DFT results

Compound	Symmetry	Case	Theory	Remark	Electron effective mass [m_e]
HfS2Cl2	C2/m	-	MS2	-	2.42
Ba2InGaO5	#46	-	PBEsol	-	0.26
InAl3GaSb5	#8	-	PBEsol	doubtful	0.05
ScSbS3	#12	-	HSE06+D3(BJ)	-	0.63
Zn8Te3Se5	#8	-	r2SCAN+D3(BJ)	-	0.21
Ca2ZrPbO6	#146	-	r2SCAN	-	0.71
TaPtAl	F-43m	-	r2SCAN	-	0.18
RhAsP	#14	-	rev-vdW-DF2	doubtful	1.88
MgCdS2	#8	-	HSE06	-	0.23
Hg2Zn3S4Se	#8	-	r2SCAN+D4	-	0.12
Cs2HfCl5I	#107	-	PBEsol	doubtful	1.65
Li3PS2O2	Fmm2	-	TASK	doubtful	0.69
GeP	P-3m1	sheet, 2 layers	rev-vdW-DF2	-	0.34
Ba2SrCaTe4	P2/m	-	PBEsol	-	0.35
Li2PbGeSe4	#121	-	WC	-	0.34
rutile-type zirconia	#136	-	HSE06	doubtful	0.79
SrSbO2Cl	#63	-	r2SCAN	-	0.73
InAlSe2	#2	-	TM	-	0.27
K2PdZnCdCl8	#8	-	TASK	doubtful	3.54
PdGeS2Se	#12	-	mBEEF	-	0.47
CaMgV4O10	Amm2	-	PBEsol	doubtful	2.50
Hf3Pt2Se10	#12	-	r2SCAN+D3(BJ)	-	0.53
Ba2Ca7Se3Te6	#8	-	r2SCAN	doubtful	0.38
CaS2C2O6F6	#148	two-dimensional crystal, 2L	r2SCAN+D3(BJ)	-	0.69
Ra2Na3AgSi2S8	#3	-	PBEsol	-	0.27
Al2Ge2O7	#15	-	r2SCAN	-	0.40
Rb2CaH4	#139	-	HSE06	-	0.74
HgGa4P4Se	R3m	-	r2SCAN	-	0.11
Al3B2P4As	#8	-	HSE06	doubtful	0.32
Ga4Si2TeSe	#82	-	MS-PBEl	-	0.18
ZnGa4As4S	R3m	-	r2SCAN	-	0.07
Al6NP3As2	Pm	-	mTASK	-	0.29